Simulation summary

r2SCAN+rVV10 predicts that a nanosheet of WS₂ has an electron affinity of 3.98 eV.
DFT (PBEsol) gives ZnMgHg₂S₄ (P3m1, no. 156) (2 + 2 superlattice) a computed band-gap energy of 0.51 eV.
DFT (PBEsol) predicts that Sc2TaVAl2As2 (Pm) (1 + 1 superlattice) has a computed band-gap energy of 0.00 eV.
DFT (PBEsol) predicts that In₃As₂P (P3m1, no. 156) has a D_calc of 5.325 g/cm³, a mean NN distance of 2.591 Å, a lattice parameter a of 4.257 Å, a c-axis length of 10.44 Å and a mean separation ⟨d⟩ between phosphorus and its 4 closest neighbors of 2.575 Å.
DFT (r2SCAN) gives a nanosheet of TaS₂ (two layers, parallel, S over a hollow) a computed band-gap energy of 0.00 eV.
DFT (PBE) predicts that WMoSe2S2 (P-6m2) (2 + 2 superlattice) (remark: doubtful: it includes the strain energy of another functional's geometry) has a ΔH_f of -0.68 eV atom⁻¹.
PET-OMat-S (machine-learned potential) predicts that NbVW2Ge4Si4 (Pmmm) (1 + 1 superlattice) has a V/N of 14.7 Å^3/atom.
DFT (PBEsol) gives YLaO₃ (P3m1, no. 156) (3 + 3 superlattice) (remark: doubtful) a direction-averaged hole mass m_h (harmonic mean) of 3.384 m_0.
DFT (PBEsol) predicts that HfZrTi2Nb2N6 (P3m1) (1 + 1 superlattice) has a ΔH_f of -1.70 eV atom⁻¹.
PET-OMat-S (machine-learned potential) gives Cs₂IBr (P4/mmm, no. 123) (1 + 1 superlattice) a V/N of 47.1 Å^3/atom.
DFT (PBE) predicts that NiCoFe (Pmm2, no. 25) (1 + 1 superlattice) has a ΔH_f of 0.02 eV atom⁻¹.
DFT (PBE) predicts that Fe2Co3Pt3 (P-4m2) has a DOS within ~0.4 eV of E_F of 0.930 states/eV per atom, a near-E_F spin polarization of -47.68 % and a maximum spin magnetic moment on a single atom of 2.987 μB.